Calculated properties

Crystal & Space group & Case & Functional & Remark & Result \\
\hline
GaAlBP₃ & No. 156 & - & DFT-LDA & - & hole effective mass (harmonic mean over directions) 0.273 m₀; Hill-averaged shear modulus GH 60.77 GPa; VRH-averaged elastic modulus E 152.7 GPa; second-order elastic constant C11 179.2 GPa; second-order elastic constant C12 56.17 GPa \\
TiAuAl & No. 187 & - & MACE-MPA-0 (machine-learned potential) & - & Hill-averaged shear modulus GH 52.73 GPa; VRH-averaged elastic modulus E 138.6 GPa; energy difference ΔE with respect to the F4̄3m phase -117.6 meV atom⁻¹; Poisson's ratio (Hill) 0.315; longitudinal wave velocity of the polycrystalline aggregate 4.676 km s⁻¹; speed of sound (shear waves, polycrystal) 2.432 km s⁻¹ \\
CsScO2 & P4/nmm & - & PET-OMAD-S (machine-learned potential) & - & volume per atom 18.9 Å3/atom \\
Ta2ZrMoP4 & Pmm2 & - & MACE-MPA-0 (machine-learned potential) & - & bulk modulus 178 GPa \\
MgCuTe2 & Amm2 & on the lattice of MgAgTe2 & HSE06 hybrid DFT & doubtful: it relaxed to a cell whose proportions differ from the given one's by over 8% & calculated VBM–CBM gap 0.00 eV \\
La2PtAl3 & R-3m & at 0.5 GPa & HSEsol & - & volume per atom 20.6 Å3/atom \\
In₂Ga₅P₄As₃ & No. 8 & - & DFT-LDA & doubtful: it includes the strain energy of another functional's geometry & ΔEf -0.30 eV/atom \\
Ba₄CuZn & No. 123 & - & DFT (PBEsol) & - & bulk modulus 17 GPa \\